Calculated properties

B1 cadmium oxide, (110) face, 8.3 Å slab by BLYP -> density of states within about 0.2 eV of the Fermi energy 0.205 states/eV per atom
tetragonal dinickel boride (I4/mcm), N-on-B substitution (NB), substituted fraction x = 1/8 by r²SCAN+rVV10 -> substitution energy E_sub 2.91 eV
orthorhombic Al₂Ga₂SbAs₃ (Cmm2) by PET-OMat-S (machine-learned potential) -> isotropic shear modulus μ (Hill approximation) 36.31 GPa, modulus of elasticity (Hill average) 89.96 GPa, highest phonon frequency at q = 0 for the cell used in the calculation 346.2 cm⁻¹, ΔE_mix vs. P4̄3m Al₄SbAs₃ and P4̄3m Ga₄SbAs₃ 0.657 meV atom⁻¹, Poisson's ratio (Hill) 0.239, empirically estimated Vickers hardness 5.483 GPa
trigonal HgZnS₂ (P3m1), neutral Zn-on-Hg antisite (ZnHg), 36-atom supercell, referenced to the pure elements by DFT (PBEsol) (remark: doubtful: it includes the strain energy of another functional's geometry) -> formation energy -1.28 eV
monoclinic aluminium chloride (C2/m), two-dimensional crystal, 1L nanosheet by PET-OMAD-S+D3(BJ) (machine-learned potential) -> energy of cleavage 0.25 J m⁻²
tetragonal PdAu₂ (I4/mmm), (001) face, 5.9 Å slab by DFT-LDA -> γ_surf 1.49 J m⁻²
orthorhombic NbIrGe (Pnma), (010) face, 5.9 Å slab by DFT (PBE) -> density of states within about 0.2 eV of the Fermi energy 0.827 states/eV per atom
monoclinic GaAl₅As₆ (C2/m), neutral Ga-on-Al antisite (GaAl) (site 3 of 3), 36-atom supercell, referenced to the pure elements by PBE+D4 (remark: doubtful: it includes the strain energy of another functional's geometry) -> formation energy 0.53 eV
BN (P-6m2), neutral N vacancy (site 1 of 2), 36-atom cell, B-rich by rev-vdW-DF2 -> formation energy 5.25 eV
Zr₂AlN MAX phase, (101̄0) face, 8.4 Å slab by DFT (PBEsol) -> mean distance to the closest neighbouring atom 2.354 Å, slab thickness d between the centres of the outermost atoms 7.015 Å, shortest interatomic distance 2.181 Å
anti-CdCl2-type caesium oxide (R3̄m), at a (0001) biaxial strain of +2% by HSE06 hybrid DFT -> calculated widest band gap in the vicinity of the Fermi level 1.855 eV, calculated energy of the lowest unoccupied state relative to the highest occupied state 1.855 eV [experimental value: Cs2O (R-3m): band gap 2.0 eV (n-type)]
orthorhombic IrPtGe₂ (Pmn2₁), (100) face, 3.7 Å slab by DFT (PBE) -> electron work function 4.73 eV
tetragonal Na₂SeO (P4/mmm) by DFT (PBE) (remark: doubtful: the average over energy may be far from the value at the Fermi level itself, and can even change the other way) -> density of states within about 0.4 eV of the Fermi energy 0.539 states/eV per atom
β-silver telluride, (001) face, 11.6 Å slab by r²SCAN+D3(BJ) -> IP 4.24 eV
Ta2NbC3 (P-3m1), neutral Nb-on-Ta antisite, 24-atom cell by DFT (PBEsol) -> density of states within about 0.4 eV of the Fermi energy 0.323 states/eV per atom
monoclinic AgSbS₃ (C2/m) by MS2 (remark: doubtful) -> direction-averaged hole mass mh (harmonic mean) 2.764 m_e
tetragonal zirconium monosulfide (P4/nmm), Te-on-S substitution (TeS), substituted fraction x = 1/16 by DFT-LDA -> density of states within about 0.4 eV of the Fermi energy 0.572 states/eV per atom
MgZnW2O8 (P2), neutral W vacancy (site 2 of 2), 24-atom cell, from the pure elements by r2SCAN meta-GGA (remark: doubtful: it includes the strain energy of another functional's geometry) -> formation energy 14.17 eV
Fe3Ge (Pm-3m), (111) surface, 6.2 Å film by MACE-MPA-0 (machine-learned potential) -> γ_surf 1.64 J m⁻²
orthorhombic indium oxychloride (Pmmn), two-dimensional crystal, 1L nanosheet by PBE+D3 -> calculated VBM–CBM gap 2.65 eV
gallium arsenide, (110) slab, t ≈ 8 Å, outermost As atoms replaced with P by MS2 -> E_vac − E_CBM 4.14 eV
tetragonal HfCoNiSi₂ (I4̄m2), (100) face, 3.7 Å slab by DFT (PBEsol) (remark: doubtful: it includes the strain energy of another functional's geometry) -> γ_surf 2.33 J m⁻²
trigonal InGa₂SbAs₂ (P3m1), (112̄0) face, 4.3 Å slab by r2SCAN meta-GGA (remark: doubtful: it includes the strain energy of another functional's geometry) -> γ_surf 0.45 J m⁻²
orthorhombic nickel germanide (Pnma), (100) face, 8.0 Å slab by r2SCAN meta-GGA -> electron work function 4.77 eV
rhombohedral GaZnInO₄ (R3m), N-on-O substitution (NO) (next to 1 Ga and 3 In), substituted fraction x = 1/16 by r2SCAN meta-GGA -> lattice parameter a 3.317 Å, unit-cell parameter c 25.80 Å, average distance from the impurity site to the 4 nearest atoms 2.142 Å, per-atom volume change ΔV/V0 0.569 %
hexagonal tungsten mononitride (P6̄m2), (112̄0) face, 9.9 Å slab by r2SCAN meta-GGA -> density of states within about 0.2 eV of the Fermi energy 0.397 states/eV per atom
orthorhombic Ga₂AlAsSb₂ (Imm2), (100) face, 8.6 Å slab by SCAN (remark: doubtful: it includes the strain energy of another functional's geometry) -> γ_surf 0.64 J m⁻²
In3GaAl2Sb6 (Cm), neutral Sb vacancy (site 6 of 6), 36-atom cell by DFT-LDA -> calculated energy of the lowest unoccupied state relative to the highest occupied state 0.000 eV
trigonal B₆AsP₂Sb₃ (P31m) by SevenNet-l3i5 (machine-learned potential) -> V/N 14.9 Å³ per atom
orthorhombic TiRu₂IrO₈ (Cmm2), neutral O vacancy (VO) (site 3 of 4), 24-atom supercell, referenced to the pure elements by MACE-MPA-0 (machine-learned potential) -> formation energy 3.53 eV
wurtzite AlP (P63mc), (10-10) surface, 6.7 Å film by r2SCAN meta-GGA -> E_vac − E_CBM 3.85 eV
trigonal La₂YLuO₆ (P3m1), (112̄0) face, 5.6 Å slab by DFT (PBEsol) -> E_vac − E_CBM 1.39 eV